Computed values

Formula	Case	Theory	Remark	Result
amorphous oxide with a metal composition of In:Ga:Zn = 2:1:2	O atom (bonded to 1 In and 3 Zn; 3.00 Å from the defect) at interstitial H (charge -1; as H on metal; nearest metals In at 1.8 Å, Zn at 1.8 Å, In at 3.0 Å, Zn at 3.1 Å and Zn at 3.2 Å)	LAK on r2SCAN geometries	such values missed their lab check; a learned potential made the glass; usually not the lowest form at this charge	¹⁷O quadrupole coupling constant (C_Q) -2.37 MHz
a-InGaZnO4 cooled at a rate of 3 × 10¹² K/s	O atom (bonded to 4 In and 1 Zn at 2.14 to 2.42 Å), undefected host, quenched structure no. 4	DFT-r2SCAN	such values missed their lab check; a learned potential made the glass	¹⁷O quadrupole coupling constant (C_Q) -2.33 MHz; asymmetry parameter of the nuclear quadrupole interaction 0.83